First-principles data

Calculations on Heusler Co2MnGa in Fm-3m, no. 225 (600 K) with r²SCAN yield a cubic force at classical thermal amplitudes (% of harmonic) of 20, a Γ_4ph as a percentage of Γ_total for heat-carrying phonons of 21 and a tunnelling contribution as a percentage of thermal conductivity of 3.
With r2SCAN with spin–orbit coupling, we obtain for mobile holes (h⁺) in CsRb2PdF5 in P4/mbm, no. 127 (remark: The holes are so heavy that they may hop rather than move in bands, which the calculation assumes) a 600 K Seebeck coefficient when doped to 1e+18 carriers per cubic centimeter of 876 μV/K, a 600 K Seebeck coefficient when doped to 1e+19 carriers per cubic centimeter of 678 μV/K, a 600 K Seebeck coefficient when doped to 1e+20 carriers per cubic centimeter of 480 μV/K and a 600 K Seebeck coefficient when doped to 1e+21 carriers per cubic centimeter of 281 μV/K.
Calculations on LaCuOSe in P4/nmm, no. 129 with r²SCAN yield a frequency of the highest phonon mode of 541 cm⁻¹, a maximum ωLO(Γ) of 541 cm⁻¹, a phonon band centre of 183 cm⁻¹, a Debye temp. (from avg. phonon frequency) of 351 K, a largest gap in the vibrational density of states (VDOS) of 73 cm⁻¹ and an E_ZPE of 34.0 meV/atom.
With r2SCAN+rVV10, we obtain for BaAsS3 in P21/c, no. 14 (300 K) a lattice component of thermal conductivity (κl) of 1.3 W m⁻¹ K⁻¹, an isotopically pure lattice thermal conductivity of 1.3 W m⁻¹ K⁻¹, a κL at 100 nm grain size of 0.89 W m⁻¹ K⁻¹, a lattice thermal diffusivity αL of 0.95 mm²/s, a volumetric heat capacity at constant volume of 1.39 MJ/(m³ K) and a heat-capacity-weighted anharmonic linewidth (% of frequency) of 2.7.